Computed values

- palladium at the Σ5 (310)[001] symmetric tilt grain boundary in bcc molybdenum, on the most open Mo site of the GB, 1 solute/0.78 nm²: r²SCAN (remark: this method missed its lab check) solute segregation energy, referenced to a substitutional site in bulk Mo (negative values favour segregation) -0.82 eV
- Pt at the Mo(110)/α-quartz SiO2(0001) coincidence interface with O-terminated SiO2, one solute atom per 1.19 nm², with SiO2 strained -0.9% and -4.3% to fit a 17:6 surface-cell match at 4.7° rotation: PBEsol (remark: not checked against measurements; an idealized interface, with no sites tried inside the SiO2; the partner has distorted) segregation energy at the most stable site, relative to a substitutional site in bulk Mo (negative = favorable segregation) -1.36 eV
- Zr at the coincidence-site interface joining Mo(110) to TiN(001), substitutional at the most loosely packed Mo site, 0.84 nm² per solute, 12:10 supercell matching, rotation 26.2°, in-plane strain in TiN of -1.9% and -4.1%: r²SCAN (remark: not checked against measurements; an idealized interface, with no sites tried inside the TiN) solute segregation energy, referenced to a substitutional site in bulk Mo (negative values favour segregation) -0.72 eV
- germanium at the coincidence-lattice interface of molybdenum (110) with the (0001) face of β-phase Si3N4, one solute atom per 1.05 nm², with Si3N4 strained 3.6% and 1.5% to fit a 15:2 surface-cell match at 19.5° rotation: r²SCAN (remark: not checked against measurements; an idealized interface, with no sites tried inside the Si3N4) segregation energy at the most stable site, relative to a substitutional site in bulk Mo (negative = favorable segregation) -0.98 eV
- Ru at the Mo/TaN coincidence phase boundary, (110) plane of Mo against the N-terminated (0001) plane of WC-type TaN, solute at an Mo site, 3.1 Å from the interface plane, 1.05 nm² of interface per solute atom, matching 15:14 surface unit cells, rotated 0.4°, TaN at 1.4% and -0.7% strain: r²SCAN (remark: not checked against measurements; an idealized interface, with no sites tried inside the TaN) solute segregation energy, referenced to a substitutional site in bulk Mo (negative values favour segregation) -0.48 eV
- Al segregated to the coincidence interface between Mo(110) and Ti(0001), on the most compressed Mo site, 1 solute/1.05 nm², 15:14 surface cells, twisted by 0.4°, Ti strained by 1.4% and -0.6% in plane: r²SCAN (remark: not checked against measurements; an idealized interface, with no sites tried inside the Ti; the partner has distorted; a lower, rearranged form isn't counted; may depend strongly on the coverage) solute segregation energy, referenced to a substitutional site in bulk Mo (negative values favour segregation) 0.28 eV